Calculated properties

CoIr₃Ge₂ (#156)
functional: PET-OMat-S (machine-learned potential)
enthalpy of formation: -0.07 eV atom⁻¹

Co₆NiTa₂Ti₂ (#156)
functional: HSE06
enthalpy of formation: 0.17 eV atom⁻¹

BaPtZn3 (Pm-3m)
functional: SG4
enthalpy of formation: -0.35 eV atom⁻¹

Nb₃Co₂NiSi₃ (#156)
functional: r²SCAN
enthalpy of formation: -0.28 eV atom⁻¹

NbNi₅Mo₆ (#71)
functional: PET-OMat-S (machine-learned potential)
enthalpy of formation: 0.18 eV atom⁻¹

Sc₃RhRu₂Ge₃ (#38)
functional: SevenNet-l3i5 (machine-learned potential)
enthalpy of formation: -0.89 eV atom⁻¹

ordered HgS₀.₂₅Se₀.₅Te₀.₂₅ (#121)
functional: TM
enthalpy of formation: -0.10 eV atom⁻¹

Ti2AlN (P63/mmc)
functional: r2SCAN+rVV10
enthalpy of formation: -1.34 eV atom⁻¹

Ti₄AlPbC₂ (#187)
functional: rVV10
enthalpy of formation: -0.60 eV atom⁻¹

C6H8Tl2O4 (P-1)
functional: rVV10
enthalpy of formation: -0.38 eV atom⁻¹

FeRu2Co2Pt4 (Cm)
functional: r²SCAN
enthalpy of formation: -0.04 eV atom⁻¹

W₅TiNi₂ (#115)
functional: HSE06
enthalpy of formation: 0.19 eV atom⁻¹